Calculated properties

## orthorhombic NiSi$_2$O$_5$ [Pbam]
r²SCAN+U results
maximum local magnetic moment: 1.71 μ_B
saturation magnetisation μ_0M_s: 0.00 T
energy change from FM to the most stable non-FM ordering: -4 meV per magnetic atom

## monoclinic Cu$_2$NiWS$_6$ [P2/c]
r²SCAN+rVV10 results
maximum local magnetic moment: 1.07 μ_B
saturation magnetisation μ_0M_s: 0.00 T
magnitude of the spin polarisation P at the Fermi energy: 0.00 %
energy change from FM to the most stable non-FM ordering: -27 meV per magnetic atom

## AgFeO(SeO3) [Pbca]
r²SCAN+U+rVV10 results
maximum local magnetic moment: 3.87 μ_B
saturation magnetisation μ_0M_s: 0.00 T
energy change from FM to the most stable non-FM ordering: -156 meV per magnetic atom

## triclinic Bi$_3$O$_4$ [P1]
r²SCAN+rVV10 results
maximum local magnetic moment: 0.11 μ_B
saturation magnetisation μ_0M_s: 0.00 T
magnitude of the spin polarisation P at the Fermi energy: 51 %
energy change from FM to the most stable non-FM ordering: 10 meV per magnetic atom